DFT results

Crystal	Symmetry	System	Functional	Result
tetragonal BaMg2Ge2	I4/mmm	(101) facet, terminated by a half layer of Ba, with Mg beneath	r²SCAN	outer atoms move out from slab middle (Ba) -0.23 Å
rock salt YbS	-	(110) facet, terminated by a half layer of YbS, with YbS beneath	r²SCAN	outer atoms move out from slab middle (Yb) -0.18 Å; outer atoms move out from slab middle (S) 0.01 Å
tetragonal V4SiSb2	I4/mcm	(100) facet, V-terminated, with Sb beneath	r²SCAN	outer atoms move out from slab middle (V) -0.15 Å
rock-salt MgSe	Fm-3m	(210) surface, ending in half a plane of MgSe over MgSe	r²SCAN	outer atoms move out from slab middle (Mg) -0.24 Å; outer atoms move out from slab middle (Se) 0.14 Å
cubic TaH2	Fm-3m	(110) facet, terminated by a half layer of TaH2, with TaH2 beneath	r²SCAN	outer atoms move out from slab middle (H) 0.03 Å; outer atoms move out from slab middle (Ta) -0.39 Å
rhombohedral SrHf4(AsO4)6	R-3	(0001) facet, Hf-terminated, with 3 O beneath	r²SCAN	outer atoms move out from slab middle (Hf) -0.61 Å
vacancy-ordered double perovskite Rb2ZrCl6	Fm-3m	(111) surface, ending in RbCl3 over Zr	r²SCAN+rVV10	outer atoms move out from slab middle (Cl) 0.01 Å; outer atoms move out from slab middle (Rb) -0.23 Å
tetragonal Ta6MoPt	I4/mmm	(101) facet, terminated by a half layer of Pt, with Ta beneath	r²SCAN	outer atoms move out from slab middle (Pt) -0.29 Å
Heusler Ru2VGa	-	(100) facet, terminated by a half layer of Ru, with VGa beneath	r²SCAN	outer atoms move out from slab middle (Ru) -0.25 Å
rhombohedral Sc4NiPt2Zn	R-3m	(0001) facet, terminated by a half layer of Zn, with Sc beneath	r²SCAN	outer atoms move out from slab middle (Zn) -0.19 Å
TmOsB4	Pbam	(041) surface, ending in 2 B over B	r²SCAN	outer atoms move out from slab middle (B) -0.16 Å
Ti2CrPt	P4/mmm	(100) surface, ending in half a plane of Ti over CrPt	r²SCAN	outer atoms move out from slab middle (Ti) -0.13 Å
tetragonal BaMnSbF	P4/nmm	(101) facet, Ba-terminated, with MnF beneath	r²SCAN+rVV10	outer atoms move out from slab middle (Ba) -0.25 Å
trigonal BaMg2Bi2	P-3m1	(0001) facet, Mg-terminated, with Bi beneath	r²SCAN+rVV10	outer atoms move out from slab middle (Mg) -0.24 Å
monoclinic LaPt2Ge2	P2_1/c	(10-1) facet, terminated by a half layer of Pt, with Pt, LaGe, Ge, Ge, LaGe, Pt, 2 Pt and Pt beneath	r²SCAN	outer atoms move out from slab middle (Pt) -0.21 Å
tetragonal Ba2PdO2F2	I4/mmm	(101) facet, terminated by a half layer of PdO, with F beneath	r²SCAN	outer atoms move out from slab middle (Pd) -0.26 Å; outer atoms move out from slab middle (O) -0.02 Å
tetragonal Ba6Hf5S16	I4/mmm	(001) facet, S-terminated, with Ba beneath	r²SCAN+rVV10	outer atoms move out from slab middle (S) 0.02 Å
tetragonal Ho2CoIn8	P4/mmm	(101) facet, terminated by a half layer of In, with In and Ho beneath	r²SCAN	outer atoms move out from slab middle (In) -0.08 Å
trigonal Nb3Cl8	P-3m1	(0001) facet, Cl-terminated, with 3 Cl beneath	r²SCAN+rVV10	outer atoms move out from slab middle (Cl) 0.02 Å
orthorhombic CaAuAl	Pnma	(100) facet, Ca-terminated, with Al beneath	r²SCAN	outer atoms move out from slab middle (Ca) -0.18 Å
cubic EuPt4In	F-43m	(100) facet, terminated by a half layer of In, with 2 Pt beneath	r²SCAN	outer atoms move out from slab middle (In) -0.25 Å
B20 RhSi	P213	(110) surface, ending in Si over RhSi	r²SCAN	outer atoms move out from slab middle (Si) -0.13 Å
hexagonal LiClO4·3H2O	P6_3mc	(10-10) facet, terminated by 2 O, with ClOH2 beneath	r²SCAN+rVV10	outer atoms move out from slab middle (O) -0.11 Å
monoclinic CeNbO4	-	(010) facet, terminated by 2 O, with Ce beneath	r²SCAN+U	outer atoms move out from slab middle (O) -0.06 Å